Computed values

| Crystal | Space group | Case | Method | Result |
|---|---|---|---|---|
| Ta$_{2}$Co | I4/mcm, No. 140 | -0.8% axial strain in the [001] direction | DFT (PBEsol) | strain energy 0.972 meV/atom; uniaxial stress (+ tensile, − compressive) -2.453 GPa |
| CaAgSn$_{2}$ | P4/nmm, No. 129 | - | HSE06 hybrid DFT | mean density of states in a window of roughly ±0.2 eV centred on E$_{F}$ 0.459 states/eV per atom |